Calculated properties

formula  symmetry  system  functional  result
AlB2-type yttrium diboride(101̄1)  P6/mmm  -  r²SCAN+rVV10  vacuum work function 3.3 eV
YFeCo₃B  P6/mmm  -  r2SCAN  atomic volume 13 Å3/atom
germanium(IV) selenide (GeSe₂)  Fdd2  (110) surface  r²SCAN+rVV10  surface energy per unit area 0.3 J m-2
Mo₆Fe₃NiN₂(201̄)  P2₁  -  r2SCAN  surface energy per unit area 2.8 J m-2